DFT results

Calculations on Ca2Ni4GaGe3 in P-4m2, tetragonal with DFT-r2SCAN yield a density of states at the Fermi level of 0.58 per eV per atom. Calculations on NpPS4 in I41/acd, tetragonal with DFT-r2SCAN yield an electron mass m* in the basal (ab) plane of 7.0 mₑ and a m_e* along c of 8.8 mₑ. Calculations on La5InTe4 in I4/m with r2SCAN+rVV10 yield an avg. Bader charge (La) of 1.49 e, an avg. Bader charge (In) of -1.75 e and an avg. Bader charge (Te) of -1.43 e. Calculations on KCuScF6 in C2, monoclinic with DFT-r2SCAN yield a calculated direct gap E_g^dir of 1.55 eV. With r2SCAN+U, we obtain for NiVAsO6 in P-31c, trigonal a formation energy of -1.69 eV atom⁻¹. Calculations on K2PuBr4Cl2 in C2/m with r2SCAN+rVV10 shifted to the HSE06 gap yield a calculated absorption edge offset above E_g of 0.12 eV, a direct absorption onset at α = 10 μm⁻¹ of 3.62 eV, a direct contribution to the absorption coefficient at 589 nm of 0.00 per μm and a η_max of an ideal 0.5 μm thick solar cell (direct transitions only) of 11.5 %. With r2SCAN+rVV10, we obtain for Ra2NpS4 in Pbam, orthorhombic a m_h* (∥ a) of 3.0 mₑ, an effective mass of holes in the c direction of 19 mₑ and a m_h* along b of 21 mₑ. Calculations on Ba12MgAg5 in Immm, orthorhombic with DFT-r2SCAN yield a formation energy of -0.15 eV atom⁻¹.